Calculated properties

Task: estimate the rev-vdW-DF2 result for Nb3B4 (space group No. 71) (+0.8% biaxial strain in the (010) plane).
Answer: electronic density of states near the Fermi level (within about 0.2 eV) 0.296 states/eV per atom

Task: estimate the r²SCAN result for SrAu2Sn2 (space group No. 129) (remark: doubtful).
Answer: electronic density of states near the Fermi level (within about 0.2 eV) 0.416 states/eV per atom

Task: estimate the PBEsol result for ZrNbCN (space group No. 51) (+1% biaxial strain in the (001) plane).
Answer: electronic density of states near the Fermi level (within about 0.2 eV) 0.253 states/eV per atom, E(ε) − E(0) 4.360 meV atom⁻¹ and avg. in-plane stress (+ = tension) 6.144 GPa

Task: estimate the r2SCAN-L result for CoNi5 (space group No. 12).
Answer: electronic density of states near the Fermi level (within about 0.2 eV) 1.137 states/eV per atom, spin polarisation near the Fermi level -73.68 % and largest atomic spin magnetic moment 1.758 Bohr magnetons